Computed values

- HfZrAg8 intermetallic (C2/m, monoclinic): DFT (PBEsol) bulk modulus B_0 122 GPa